Calculated properties

compound; system; theory; remark; result
O-precovered Ru(0001) (11.8 × 10¹⁴ O cm⁻²): O₂* → 2 O*; 1.02 nm² cell; harmonic transition-state theory on optB88-vdW//rev-vdW-DF2; the same calculation in rev-vdW-DF2 missed its lab check on clean surfaces' barriers; "log₁₀ of the forward rate constant kf (s⁻¹) at 200 °C 11.7; log₁₀ of the forward rate constant kf (s⁻¹) at 300 °C 11.9; log₁₀ of the forward rate constant kf (s⁻¹) at 400 °C 12.1; log₁₀(k_−1/s⁻¹), reverse step, per site with θ = 1 for each reacting adsorbate, T = 300 °C -10.7"
reaction Mo(N(CH3)2)4* → Mo(N(CH3)2)3* + N(CH3)2* on Mo(110) precovered with 4.6 H per nm²; 1.75 nm² cell; harmonic transition-state theory on rev-vdW-DF2; "this method missed its lab check on clean surfaces' barriers; may be too fast, as any rise to the separated fragments isn't counted"; "log₁₀ of the forward rate constant kf (s⁻¹) at 200 °C 12.7; log₁₀ of the forward rate constant kf (s⁻¹) at 300 °C 12.7; log₁₀ of the forward rate constant kf (s⁻¹) at 400 °C 12.6; log10 of the reactive sticking probability at 300 °C, assuming no blocking by the layer 0.0"